KNi2MnO6 (No. 148) | a learned potential, which relaxed it where DFT didn't | relaxed volume (MLIP only) 13.18 Å^3/atom | formation energy after relaxation with a machine-learned potential only -1.422 eV per atom | energy above the hull after geometry optimization with a machine-learning force field alone 3 meV/atom
Pt2TiGa (No. 225) | the learned potential PET-MAD, at its own relaxed structure and not DFT's | relaxed volume (MLIP only) 15.15 Å^3/atom | formation energy after relaxation with a machine-learned potential only -0.839 eV per atom | energy above the hull after geometry optimization with a machine-learning force field alone 47 meV/atom
Hf2TiRe (No. 225) | the learned potential PET-MAD, at its own relaxed structure and not DFT's | relaxed volume (MLIP only) 18.06 Å^3/atom | formation energy after relaxation with a machine-learned potential only -0.173 eV per atom | energy above the hull after geometry optimization with a machine-learning force field alone 54 meV/atom
K4Na6Ba2O7 (No. 164) | the learned potential PET-MAD, at its own relaxed structure and not DFT's | relaxed volume (MLIP only) 17.95 Å^3/atom | formation energy after relaxation with a machine-learned potential only -1.583 eV per atom | energy above the hull after geometry optimization with a machine-learning force field alone 24 meV/atom
Mg2Al5 (P6/mmm) | a learned potential, which relaxed it where DFT didn't | relaxed volume (MLIP only) 18.24 Å^3/atom | formation energy after relaxation with a machine-learned potential only 0.040 eV per atom | energy above the hull after geometry optimization with a machine-learning force field alone 54 meV/atom
Ba3MgAl8 (P4/mmm) | a learned potential, which relaxed it where DFT didn't | relaxed volume (MLIP only) 26.07 Å^3/atom | formation energy after relaxation with a machine-learned potential only -0.249 eV per atom | energy above the hull after geometry optimization with a machine-learning force field alone 36 meV/atom
Na2HfP2 (P-3m1) | a learned potential, which relaxed it where DFT didn't | relaxed volume (MLIP only) 20.74 Å^3/atom | formation energy after relaxation with a machine-learned potential only -0.726 eV per atom | energy above the hull after geometry optimization with a machine-learning force field alone 130 meV/atom
Ba2Sc3Rh9 (No. 71) | a learned potential, which relaxed it where DFT didn't | relaxed volume (MLIP only) 18.64 Å^3/atom | formation energy after relaxation with a machine-learned potential only -0.473 eV per atom | energy above the hull after geometry optimization with a machine-learning force field alone 85 meV/atom
KLaPt2 (No. 59) | a learned potential, which relaxed it where DFT didn't | relaxed volume (MLIP only) 26.60 Å^3/atom | formation energy after relaxation with a machine-learned potential only -0.529 eV per atom | energy above the hull after geometry optimization with a machine-learning force field alone 272 meV/atom